Computed values

Task: estimate the r2SCAN+rVV10 result for cubic cesium potassium antimonide.
Answer: shear modulus 11 GPa and Young's modulus 27 GPa

Task: estimate the r2SCAN+rVV10 result for orthorhombic Tl2InBr3 (Cmcm, No. 63).
Answer: shear modulus 9 GPa and Young's modulus 23 GPa

Task: estimate the r2SCAN+rVV10 result for rhombohedral ScInSe3 (R3m, No. 160).
Answer: shear modulus 19.7 GPa and Young's modulus 50.1 GPa

When SiC (phase not stated, 4-layer polytype) is measured, the Young's modulus is 428 GPa (ceramic, 298 K, densified with 1.65 wt% Al at 2200 C, mixed 4H/6H/15R polytypes). When SiC (α, P63mc) is measured, the shear modulus is 191 GPa (ceramic, extrapolated to zero porosity).
Q: What does r2SCAN give for 27R-silicon carbide?
A: The shear modulus is 202 GPa and the Young's modulus is 468 GPa.

Task: estimate the r2SCAN result for SrNi2As2 (I4/mmm).
Answer: shear modulus 33 GPa and Young's modulus 84 GPa

Q: What does r2SCAN give for tetragonal ScFe2P2 (I4/mmm, No. 139)?
A: The shear modulus is 127 GPa and the Young's modulus is 311 GPa.

Task: estimate the r2SCAN result for rhombohedral PbMg(CO3)2 (R-3, No. 148).
Answer: shear modulus 38 GPa and Young's modulus 101 GPa

Q: What does r2SCAN+rVV10 give for tetragonal CsBaBi (P4/nmm, No. 129)?
A: The shear modulus is 5 GPa and the Young's modulus is 13.3 GPa.

Q: What does r2SCAN give for cubic Rb2LiLaH6 (Fm-3m, No. 225) (without spin polarization)?
A: The shear modulus is 9.1 GPa and the Young's modulus is 23.3 GPa.

Q: What does r2SCAN give for rhombohedral GdAl3 (R-3m, No. 166)?
A: The shear modulus is 55.1 GPa and the Young's modulus is 132 GPa.

Q: What does r2SCAN give for rhombohedral LiSc(CO3)2 (R-3, No. 148)?
A: The shear modulus is 41 GPa and the Young's modulus is 103 GPa.

Q: What does r2SCAN+U give for Cs2NaCeF6 elpasolite?
A: The shear modulus is 18 GPa and the Young's modulus is 47 GPa.

Q: What does r2SCAN give for orthorhombic ScB2C2 (Pbam, No. 55)?
A: The shear modulus is 160 GPa and the Young's modulus is 379 GPa.

Task: estimate the r2SCAN+rVV10 result for pyrochroite manganese(II) hydroxide (P-3m1, No. 164).
Answer: shear modulus 32 GPa and Young's modulus 81 GPa

Task: estimate the PBE result for rutile-type vanadium(II) fluoride.
Answer: shear modulus 25 GPa and Young's modulus 69 GPa

Task: estimate the PBE result for orthorhombic EuMgAg (Pnma, No. 62).
Answer: shear modulus 16 GPa and Young's modulus 41 GPa

Task: estimate the r2SCAN+rVV10 result for Nowotny–Juza lithium zinc nitride.
Answer: shear modulus 97 GPa and Young's modulus 234 GPa

Q: What does r2SCAN give for tetragonal LaAlSi (I4_1md, No. 109)?
A: The shear modulus is 59.5 GPa and the Young's modulus is 144 GPa.

Experimentally, Bi2O3 (β (tetragonal)) has a Young's modulus of 90 GPa (490 nm film on fused quartz, (021) oriented, nanoindentation).
Task: estimate the r2SCAN+rVV10 result for HP-bismuth oxide.
Answer: shear modulus 38 GPa and Young's modulus 91 GPa

Q: What does r2SCAN give for Nb2Be2Zn (P4/mbm)?
A: The shear modulus is 101 GPa and the Young's modulus is 252 GPa.

Q: What does r2SCAN give for Ba2LaUO6 (P21/c)?
A: The shear modulus is 48 GPa and the Young's modulus is 127 GPa.

Q: What does r2SCAN give for CsNaV2O6 (C2/c)?
A: The shear modulus is 12 GPa and the Young's modulus is 33 GPa.

Q: What does r2SCAN give for Ni3PtSi2 (P-62m) (no spin)?
A: The shear modulus is 61 GPa and the Young's modulus is 168 GPa.

Task: estimate the r2SCAN result for AlB2-type U2Ti.
Answer: shear modulus 138.2 GPa and Young's modulus 311 GPa